First-principles data

* cubic PtInPb [F-43m], (1 1 1) face: RPBE ΔE_CH$_{3}$* (RPBE) 1.01 eV